{"formula": "In5As4Sb", "sg": "R3m", "case": "+1.5% uniaxial strain along [11-20]", "xc": "DFT-PBEsol", "remark": "without LO-TO splitting", "highest optical phonon frequency at Γ [cm-1]": 214}
{"formula": "Pb2 S1 Se2 Sn1", "sg": "I4mm, No. 107", "xc": "MACE-MPA-0 (machine-learned potential)", "remark": "without LO-TO splitting", "highest optical phonon frequency at Γ [cm-1]": 161}
{"formula": "Al2 As1 In2 P3", "sg": "R3m, No. 160", "case": "+1.5% biaxial strain parallel to (0001)", "xc": "DFT-HSE06", "remark": "without LO-TO splitting", "highest optical phonon frequency at Γ [cm-1]": 440}
{"formula": "Mo1 Ta7", "sg": "Cmmm, No. 65", "xc": "EAM (force field)", "remark": "without LO-TO splitting", "highest optical phonon frequency at Γ [cm-1]": 183}
{"formula": "N2 O1 S3", "sg": "Cc, No. 9", "case": "at 8 GPa", "xc": "rVV10", "remark": "without LO-TO splitting", "highest optical phonon frequency at Γ [cm-1]": 999}
{"formula": "tetragonal thallium indium ditelluride", "xc": "DFT-r2SCAN", "remark": "without LO-TO splitting", "highest optical phonon frequency at Γ [cm-1]": 186}
{"formula": "MgAgAl4", "sg": "C2/m", "case": "+0.8% biaxial strain in the (001) plane", "xc": "DFT-HSE06", "remark": "without LO-TO splitting", "highest optical phonon frequency at Γ [cm-1]": 315}
{"formula": "As2 Fe2 O7", "sg": "C2/m, No. 12", "xc": "DFT-r2SCAN", "remark": "doubtful: it relaxed to a cell whose proportions differ from the given one's by over 8%; without LO-TO splitting", "highest optical phonon frequency at Γ [cm-1]": 965}
{"formula": "S1 Ti1 Y1", "sg": "P4/nmm, No. 129", "xc": "DFT-HSE06", "remark": "without LO-TO splitting", "highest optical phonon frequency at Γ [cm-1]": 318}
{"formula": "Ga4 N2 P1 Sb1", "sg": "P-4m2, No. 115", "xc": "HSE12", "remark": "without LO-TO splitting", "highest optical phonon frequency at Γ [cm-1]": 532}
{"formula": "Al2 Mg1 O6 Ti1", "sg": "R3, No. 146", "case": "uniaxial strain ε = -3.6% along [0001]", "xc": "DFT-PBEsol", "remark": "without LO-TO splitting", "highest optical phonon frequency at Γ [cm-1]": 724}
{"formula": "Pb4 S1 Se2 Te1", "sg": "P4/mmm, No. 123", "case": "+0.5% biaxial strain parallel to (001)", "xc": "GFN1-xTB (tight binding)", "remark": "without LO-TO splitting", "highest optical phonon frequency at Γ [cm-1]": 245}